Simulation summary

[rev-vdW-DF2] GaSe-type Ga₂SeTe homobilayer with Se-terminated inner faces and Te-terminated outer faces in AbbA BaaB stacking, Ga pairs in the middle of each layer, stacking sequence read from the bottom up, capital letters denote anions (remark: not checked against measurements): interlayer shear mode of rigid layers = 11.8 cm-1, interlayer breathing mode of rigid layers = 23.6 cm-1
[r2SCAN+rVV10] a parallel bilayer of CdI2-type ZnBr2 on ZrSe2 in AbC AbC stacking, sites lettered from the bottom, anions in capitals, strained to a common lattice (remark: not checked against measurements; rough, as the fitted sliding curve is poor): interlayer shear mode of rigid layers = 15.2 cm-1